First-principles data

According to DFT-PBEsol, a film, in (0001) orientation, of In2O3 (indium sesquioxide) (about 10 Å thick) has a lattice constant a of 5.518 Å, a mean distance to the nearest neighbour of 2.083 Å and a height between the outermost atoms of 7.365 Å.